Simulation summary

| crystal | space group | system | method | remark | result |
|---|---|---|---|---|---|
| CdPtNiZn | I4̄m2, #119 | - | AM05 | - | calculated Eg 0.00 eV |
| Sr₄SnSe₅ | R3̄m, #166 | - | DFT (LDA) | - | atomic volume 28.6 Å³/atom |
| SrRu₂SiGe | I4mm, #107 | - | DFT (r2SCAN) | - | density of electronic states g(E) within roughly 0.4 eV on either side of the Fermi level 0.407 states/eV per atom; maximum zone-centre vibrational frequency of the computational cell 394.0 cm-1; formation energy referenced to the I4/mmm phases of SrRu₂Ge₂ and SrRu₂Si₂ -3.970 meV atom⁻¹ |
| HfZr2TiN4 | P-6m2 | - | DFT-PBEsol | - | atomic volume 11.1 Å³/atom |
| Ba2Sr2P2O | I4/mmm | - | DFT (LDA) | - | calculated Eg 0.52 eV |
| Zr₃CuZn₂ | P4mm, #99 | - | MACE-MPA-0 (machine-learned potential) | - | formation energy from the elements -0.18 eV/atom |
| NbNiPt | C2/c, #15 | +4.5% biaxial strain in (001), no Poisson relaxation | PET-MAD-S 1.6 (machine-learned potential) | without LO-TO splitting | highest phonon wavenumber at q = 0 (without LO–TO splitting) 254 cm-1 |
| ScAl₂N₃ | I4̄m2, #119 | -2.25% [100] uniaxial strain | TPSS | - | calculated Eg 2.30 eV |
| ordered Cd₀.₈Zn₀.₂S₀.₆Se₀.₄ | R3m, #160 | - | DFT (LDA) | doubtful: it includes the strain energy of another functional's geometry | formation energy from the elements -0.62 eV/atom |
| B5N4P | Imm2 | - | DFT (r2SCAN) | without LO-TO splitting | highest phonon wavenumber at q = 0 (without LO–TO splitting) 1140 cm-1 |
| TaIr | P4/mmm | - | HSEsol | - | bulk modulus B0 319 GPa |
| InPS₂Se₂ | C2, #5 | - | N12 | doubtful: it includes the strain energy of another functional's geometry | formation energy from the elements -0.28 eV/atom |
| KRbAsOF5 | Imm2 | - | DFT (r2SCAN) | - | ρ 3.478 g/cm^3; mean distance to the closest neighbouring atom 2.018 angstrom; unit cell dimension a 5.724 angstrom; lattice parameter b 5.837 angstrom; unit-cell parameter c 8.874 angstrom; mean separation ⟨d⟩ between rubidium and its 12 closest neighbors 2.995 angstrom |
| CuIn₄P₄Se | R3m, #160 | - | DFT (r2SCAN) | - | atomic volume 24.6 Å³/atom |
| InAl₂P₃ | Imm2, #44 | (001) in-plane biaxial strain of +2.4% | DFT-PBEsol | - | atomic volume 22.4 Å³/atom |
| GaAlS₂Se | Cm, #8 | - | DFT (r2SCAN) | - | minimum first-shell coordination distance d_min of Ga 2.209 angstrom; maximum first-shell Ga–neighbour separation r_max 2.426 angstrom |
| ZrIr₂Zn | P4/mmm, #123 | (110) in-plane biaxial strain of -1.5% | HSE12s | - | calculated Eg 0.00 eV |
| AuCu3Zn4 | P4/mmm | - | SG4 | - | formation energy from the elements -0.13 eV/atom |
| Na₂H₂ClF₃ | Pm, #6 | (001) in-plane biaxial strain of +1.5% | MACE-MPA-0 (machine-learned potential) | - | E(ε) − E(0) 0.815 meV atom⁻¹; mean in-plane stress (negative in compression) 0.554 GPa |
| CaMoN2 | P63/mmc | - | DFT-PBEsol | - | atomic volume 11.0 Å³/atom |
| MnGa2S2Se2 | P1 | - | DFT-PBEsol | - | electron effective mass m* 0.75 m₀ |
| BaPb₃O₄ | I4mm, #107 | - | DFT-PBEsol | doubtful: it relaxed to a cell whose proportions differ from the given one's by over 8% | softest optical mode frequency at q = 0 (negative if unstable) 57.41 cm-1; mean high-frequency relative permittivity 6.209; n∞ (orientational average) 2.492; ne − no -0.202 |
| iron thiogallate | P4̄2m, #111 | lattice fixed to that of FeGa₂Se₄ | MACE-MPA-0 (machine-learned potential) | - | softest optical mode frequency at q = 0 (negative if unstable) 96.72 cm-1 |
| VTaCN | P6̄m2, #187 | - | hybrid DFT (HSE06) | - | calculated Eg 0.00 eV |